near-surface diffusion of Cl deeper into Co/Si-terminated CoSi2(110) (chlorine at 1.2 atoms per nm², moving from its lowest energy minimum at depths up to 2.15 Å to its lowest at depths of 2.15 to 4.3 Å) was studied in RPBE on rescaled rev-vdW-DF2 geometries (remark: not checked against measurements; metastable, as a structure with a displaced host atom lies over 1 eV lower; a lower route may have been missed; the saddle leads to a state with a displaced host atom; not the effective barrier, as the route passes a lower minimum that would trap the atom), where its energy of the saddle point relative to the starting site, without zero-point energy equals -0.01 eV.
bulkward diffusion of F at RuSi(110) with the CsCl structure (Ru/Si termination) (F coverage 9.6 nm⁻² (7 per cell), least strongly bound atom, lowest-energy subsurface site at depth ≤ 2.15 Å → lowest-energy site at depth 2.15–4.3 Å, others stay on the surface) was studied in BEEF-vdW on rescaled rev-vdW-DF2 geometries (remark: not checked against measurements; a host atom moved far off its site; metastable, as a structure with a displaced host atom lies over 1 eV lower; the saddle leads to a state with a displaced host atom; not the effective barrier, as the route passes a lower minimum that would trap the atom), where its energy of the saddle point relative to the starting site, without zero-point energy equals 0.21 eV.
outward F diffusion at Al-terminated θ-CuAl2(001) (weakest-bound F_ads of 4 per cell (5.5 atoms nm⁻²), starting 2.15–5 Å below the surface and ending in the first 2.15 Å below it, both at minimum-energy sites, coadsorbates staying on the surface) was studied in rev-vdW-DF2 (remark: not checked against measurements; not the effective barrier, as the route passes a lower minimum that would trap the atom), where its energy of the saddle point relative to the starting site, without zero-point energy equals 1.25 eV.
Within r²SCAN+rVV10 on rescaled rev-vdW-DF2 geometries, inward diffusion of O at the Ru(10-10) surface (the most weakly bound atom of an adsorbed layer of 4.3 O atoms/nm² (3 per cell), with the others left on the surface, from its most stable site up to 2.15 Å deep to that 2.15 to 4.3 Å deep) (remark: not checked against measurements; not the effective barrier, as the route passes a lower minimum that would trap the atom) is found to have an energy of the saddle point relative to the starting site, without zero-point energy of 2.07 eV.
H diffusion into the stepped Mo(321) surface (H coverage 10.8 nm⁻² (6 per cell), least strongly bound atom, lowest-energy subsurface site at depth ≤ 2.15 Å → lowest-energy site at depth 2.15–4.3 Å, others stay on the surface) was studied in rev-vdW-DF2 (remark: not checked against measurements; not the effective barrier, as the route passes a lower minimum that would trap the atom), where its energy of the saddle point relative to the starting site, without zero-point energy equals 0.47 eV.